First-principles data

According to DFT (r2SCAN), Be₂Sn₂P₃Sb [C2] has a hole mass (harmonic mean over directions) of 0.181 m_e. At the DFT-PBEsol level, CsPbIrH₆ [P3m1] (remark: doubtful) shows a hole mass (harmonic mean over directions) of 1.660 m_e. At the DFT (LDA) level, Y₂ScIn₃Se₆ [C2/m] shows a hole mass (harmonic mean over directions) of 0.200 m_e. According to N12, CaAl₂B₂O₇ [R32] (remark: doubtful) has a hole mass (harmonic mean over directions) of 4.811 m_e. According to GLLB-SC, MgTiF₆ [Fm-3m] (remark: doubtful) has a hole mass (harmonic mean over directions) of 3.382 m_e. According to DFT (r2SCAN), BeAg₂SnSe₄ [I-4] has a hole mass (harmonic mean over directions) of 0.347 m_e. According to DFT-PBEsol, Mg₂ZnC₃N₆ [C2/m] (remark: doubtful: it relaxed to a cell whose proportions differ from the given one's by over 8%) has a hole mass (harmonic mean over directions) of 0.975 m_e, a shear modulus (Hill average) of 27.06 GPa, a Young's modulus (Hill average) of 75.01 GPa, a highest zone-centre vibration of the computed cell of 2124 cm⁻¹, an energy of mixing from MgCN2 and ZnCN2 in the R-3m structure of 1.016 meV/atom and a Poisson's ratio (Hill average) of 0.386. According to rev-vdW-DF2, Rb5CuSbAs [R3m] has a hole mass (harmonic mean over directions) of 1.159 m_e, a shear modulus (Hill average) of 5.25 GPa, a Young's modulus (Hill average) of 14.18 GPa, an elastic constant C11 of 28.88 GPa and an elastic constant C12 of 13.80 GPa.